Computed values

## LiCa3Ga3 (C2/m)
r2SCAN, from the Fermi surface results
average plasma frequency: 2.78 eV

## Ge₃Te₄ (No. 166)
HSE06+D3 results
magnetic moment: 0.00 Bohr magnetons per atom

## LiNbO3-type magnesium metastannate
DFT-r2SCAN results
ρ: 5.70 g/cc
cohesive energy (E_coh): 5.01 eV/atom

## monoclinic dinitrogen tetraoxide(10-1) surface
r2SCAN+rVV10 results
surface energy per unit area: 0.16 J m-2